Relaxed structures from a DFT study of the reaction O-H* + O-AlMe(OiPr)* → (O)2Al(OiPr)* + CH4 (later ligand exchange; following O-H* + AlMe2(OiPr) → O-AlMe(OiPr)* + CH4; the grafted Al is bonded to one O and one OH of the surface) on hydroxylated α-Al2O3(0001), with 15.3 bridging OH per nm²

They can include metastable forms and reference structures, such as a clean host or a free molecule. Learned potentials proposed many of the starting structures, and made any amorphous part.

A slab (Al50C3H26O85), relaxed in r2SCAN+rVV10 with the first 35 atoms held:
164
Lattice="12.5758 0 0 -6.2879 10.891 0 0 0 25" pbc="T T F"
Al 0.001 0 6
Al 8.085 1.556 6
Al 3.594 3.112 6
Al -0.897 4.668 6
Al 7.187 6.224 6
Al 2.696 7.78 6
Al -1.796 9.335 6
O 11.002 0.59 6.137
O 1.299 1.069 6.137
O 3.871 1.453 6.137
O 6.511 2.146 6.137
O 9.383 2.625 6.137
O -0.621 3.009 6.137
O 2.019 3.702 6.137
O 4.892 4.181 6.137
O 7.464 4.565 6.137
O -2.472 5.258 6.137
O 0.401 5.737 6.137
O 2.972 6.121 6.137
O 5.612 6.814 6.137
O -4.091 7.293 6.137
O -1.519 7.677 6.137
O 1.121 8.369 6.137
O 3.994 8.848 6.137
O 6.565 9.233 6.137
O -3.37 9.925 6.137
O -0.498 10.404 6.137
O 2.074 10.788 6.137
Al 5.39 1.038 7.002
Al 0.899 2.594 7.002
Al 8.984 4.149 7.002
Al 4.492 5.705 7.002
Al 0.001 7.261 7.002
Al -4.49 8.817 7.002
Al 3.594 10.373 7.002
Al 2.694 0.518 7.278
Al 10.78 2.075 7.283
Al 6.29 3.631 7.279
Al 1.796 5.19 7.281
Al -2.692 6.741 7.28
Al 5.389 8.3 7.282
Al 0.901 9.854 7.282
O 4.273 0.066 8.286
O 6.788 0.56 8.281
O 9.598 0.936 8.281
O -0.213 1.619 8.277
O 2.299 2.115 8.273
O 5.102 2.486 8.28
O 7.866 3.177 8.283
O 10.378 3.673 8.275
O 0.617 4.046 8.275
O 3.375 4.736 8.279
O 5.89 5.225 8.278
O 8.696 5.6 8.279
O -1.113 6.291 8.278
O 1.403 6.788 8.277
O 4.209 7.157 8.281
O 6.972 7.842 8.283
O -3.093 8.335 8.278
O -0.281 8.715 8.277
O 2.481 9.404 8.283
O 4.994 9.894 8.278
O -4.774 10.265 8.279
Al 3.587 3.114 9.134
Al 7.185 6.216 9.148
Al -1.79 9.328 9.147
Al 8.088 1.556 9.157
Al -0.898 4.669 9.156
Al 2.698 7.783 9.163
Al 6.287 10.888 9.156
Al 5.389 1.036 9.61
Al 0.887 2.6 9.603
Al 8.989 4.149 9.61
Al 4.483 5.718 9.611
Al 0.011 7.264 9.612
Al -4.501 8.807 9.607
Al 3.595 10.377 9.62
O -0.631 3.236 10.437
O 4.711 4.073 10.446
O 8.365 0.129 10.472
O 11.187 0.485 10.468
O 1.128 0.969 10.454
O 3.856 1.677 10.478
O 6.689 2.032 10.469
O 9.189 2.531 10.481
O 2.208 3.581 10.471
O 7.465 4.78 10.475
O -2.287 5.153 10.463
O 0.222 5.638 10.453
O 2.97 6.348 10.47
O 5.803 6.703 10.465
O 8.307 7.178 10.476
O -1.513 7.908 10.458
O 1.308 8.266 10.471
O 3.813 8.746 10.473
O 6.568 9.46 10.469
O -3.185 9.797 10.459
O -0.688 10.304 10.472
Al 2.691 0.483 11.327
Al 10.792 2.094 11.423
Al 6.273 3.616 11.375
Al 1.786 5.19 11.43
Al -2.665 6.739 11.362
Al 5.398 8.303 11.399
Al 0.904 9.858 11.397
Al 12.535 0.052 11.737
Al 8.074 1.583 11.731
Al 3.591 3.168 11.685
Al -0.843 4.689 11.733
Al 7.169 6.234 11.713
Al 2.676 7.797 11.741
Al -1.819 9.358 11.725
O 4.041 0.016 12.605
O 6.935 0.452 12.607
H 4.81 0.612 12.622
O 9.601 1.143 12.601
O -0.388 1.585 12.572
O 5.076 2.641 12.564
O -1.96 3.578 12.645
O 0.659 4.238 12.577
O 3.199 4.666 12.606
O 6.023 5.112 12.582
H 3.938 5.295 12.633
O 8.713 5.709 12.607
O -1.32 6.218 12.602
O 1.528 6.681 12.594
O 4.225 7.328 12.573
O 6.785 7.748 12.633
O -2.944 8.21 12.61
H 7.537 8.364 12.647
O -0.287 8.898 12.578
O 2.272 9.326 12.634
O 5.152 9.778 12.614
O -4.76 10.476 12.553
O 2.427 2.061 12.694
O 7.586 3.077 12.652
H 8.193 3.819 12.73
H 9.828 4.124 12.747
H -0.557 6.818 12.654
H 3.022 9.944 12.671
Al 0.763 2.67 13.282
H 7.315 0.185 13.447
H 2.916 1.707 13.45
H -2.518 7.923 13.423
H 9.809 1.476 13.476
H 5.257 2.905 13.465
H 6.308 4.875 13.466
H 8.833 6.101 13.475
H 1.746 6.336 13.463
H 4.375 7.564 13.488
H -0.104 9.128 13.488
H 5.509 9.524 13.467
H -4.556 10.623 13.476
O 1.036 2.458 14.969
H 10.887 2.538 15.09
H -0.436 4.708 15.229
H 11.546 1.066 15.834
C -1.148 2.145 15.957
C 0.216 2.822 16.053
C 0.068 4.338 16.128
H 1.05 4.811 16.188
H 10.828 2.333 16.851
H 0.713 2.474 16.971
H -0.518 4.636 17.002
